Computed values

formula & symmetry & system & functional & remark & result \\
\hline
tetragonal Ag$_{3}$In$_{4}$ & I4/mmm & -1.5% isotropic strain within the (001) plane & PET-OMat-S (machine-learned potential) & - & ΔE vs. the undeformed cell 2.075 meV/atom; avg. in-plane stress (+ = tension) -1.116 GPa \\
ThPd & Pnma & +1% biaxial strain in the (001) plane & SevenNet-0 (machine-learned potential) & - & ΔE vs. the undeformed cell 0.586 meV/atom; avg. in-plane stress (+ = tension) 0.210 GPa \\
GeSSe & - & sheet, both in-plane lattice constants changed by -1.5% & MACE-MPA-0 (machine-learned potential) & - & ΔE vs. the undeformed cell 5.216 meV/atom; average in-plane stress σ$_{2D}$ (+ tensile, − compressive) -1.648 N/m \\
trigonal GeTiO$_{4}$ & P312 & -1% isotropic strain within the (0001) plane & DFT-r2SCAN & - & ΔE vs. the undeformed cell 0.570 meV/atom; avg. in-plane stress (+ = tension) -0.192 GPa \\
SnGe & I-4m2 & +1% uniaxial strain along [110] & DFT (LDA) & doubtful: it includes the strain energy of another functional's geometry & ΔE vs. the undeformed cell 2.029 meV/atom \\
tetragonal zircon bismuth vanadate & - & +1.2% isotropic strain within the (001) plane & MACE-MPA-0 (machine-learned potential) & - & ΔE vs. the undeformed cell 2.069 meV/atom; avg. in-plane stress (+ = tension) 1.793 GPa \\
orthorhombic HfMoWTiO$_{8}$ & Pmmm & +2% isotropic strain within the (100) plane & PET-OMat-S (machine-learned potential) & doubtful: it relaxed to a cell whose proportions differ from the given one's by over 8% & ΔE vs. the undeformed cell 8.247 meV/atom; avg. in-plane stress (+ = tension) 5.296 GPa \\
BaSrZr2O6 & Pmm2 & -3% uniaxial strain along [100] & DFT-PBEsol & - & ΔE vs. the undeformed cell 11.11 meV/atom; uniaxial stress (+ tensile, − compressive) -7.588 GPa \\
rhombohedral InGa$_{2}$AlSb$_{4}$ & R3m & -3% axial strain along [11-20] at fixed cross-section & MACE-MPA-0 (machine-learned potential) & - & ΔE vs. the undeformed cell 7.621 meV/atom; uniaxial stress (+ tensile, − compressive) -2.649 GPa \\
monoclinic Nb$_{2}$Mo$_{3}$ & C2/m & ε_[100] = +1%, uniaxial & MACE-MPA-0 (machine-learned potential) & - & ΔE vs. the undeformed cell 0.772 meV/atom; uniaxial stress (+ tensile, − compressive) 1.469 GPa \\
hexagonal Na3Sb & P63/mmc & +3% uniaxial strain along [1-100] & DFT-PBEsol & - & ΔE vs. the undeformed cell 2.159 meV/atom; uniaxial stress (+ tensile, − compressive) 0.982 GPa \\
4H-silicon carbide & P6$_{3}$mc & -0.5% isotropic strain within the (0001) plane & PET-OMAD-S (machine-learned potential) & - & ΔE vs. the undeformed cell 0.939 meV/atom; avg. in-plane stress (+ = tension) -2.932 GPa \\
rhombohedral Sb$_{2}$S$_{3}$ (antimony trisulfide) & R-3m & +0.75% isotropic strain within the (0001) plane & DFT (LDA) & - & ΔE vs. the undeformed cell 0.887 meV/atom; avg. in-plane stress (+ = tension) 0.816 GPa \\
trigonal Al$_{3}$PAs$_{2}$ & P3m1 & (11-20) biaxial strain, ε$_{∥}$ = +1.5%, ε$_{⊥}$ = 0 & GFN1-xTB (tight binding) & - & ΔE vs. the undeformed cell 4.705 meV/atom; avg. in-plane stress (+ = tension) 2.239 GPa \\
Hf2ZrSi3N8 & P1 & +1% biaxial strain in the (010) plane & MACE-MPA-0+D3(BJ) (machine-learned potential) & - & ΔE vs. the undeformed cell 2.058 meV/atom; avg. in-plane stress (+ = tension) 2.835 GPa \\
monoclinic HfNbTi$_{2}$O$_{8}$ & Cm & (001) biaxial strain, ε$_{∥}$ = +1.5%, ε$_{⊥}$ = 0 & DFT-PBEsol & - & ΔE vs. the undeformed cell 6.864 meV/atom; avg. in-plane stress (+ = tension) 5.842 GPa \\
orthorhombic ScInAlN$_{3}$ & Imm2 & ε_[001] = -1%, uniaxial & DFT-PBE & - & ΔE vs. the undeformed cell 1.161 meV/atom; uniaxial stress (+ tensile, − compressive) -3.388 GPa \\
cotunnite-type lead fluoride & - & +1% isotropic strain within the (010) plane & SevenNet-0 (machine-learned potential) & - & ΔE vs. the undeformed cell 0.640 meV/atom; avg. in-plane stress (+ = tension) 0.597 GPa \\
monoclinic ordered Al$_{0.5}$Ga$_{1.5}$O$_{3}$ & Cm & (001) biaxial strain, ε$_{∥}$ = +1.5%, ε$_{⊥}$ = 0 & DFT-PBEsol & - & ΔE vs. the undeformed cell 5.230 meV/atom; avg. in-plane stress (+ = tension) 5.778 GPa \\
In5AlPSb5 & Cm & +2% uniaxial strain along [100], other dimensions held & DFT (LDA) & - & ΔE vs. the undeformed cell 2.849 meV/atom; uniaxial stress (+ tensile, − compressive) 1.470 GPa \\
orthorhombic SnWO$_{5}$ & Pmn2$_{1}$ & -3% isotropic strain within the (010) plane & DFT-r2SCAN & doubtful & ΔE vs. the undeformed cell 36.93 meV/atom \\
tetragonal Hf$_{2}$Ti$_{2}$VN$_{5}$ & I4/mmm & -1% isotropic strain within the (001) plane & MACE-MPA-0 (machine-learned potential) & - & ΔE vs. the undeformed cell 3.482 meV/atom; avg. in-plane stress (+ = tension) -5.440 GPa \\
berlinite (aluminum phosphate) & - & +3% axial strain along [11-20] at fixed cross-section & DFT-PBEsol & - & ΔE vs. the undeformed cell 1.678 meV/atom; uniaxial stress (+ tensile, − compressive) 1.858 GPa \\
rock-salt CaSe & Fm-3m & +2.25% shear strain between [001] and [110] & DFT-PBEsol & - & ΔE vs. the undeformed cell 1.083 meV/atom; shear stress 0.610 GPa \\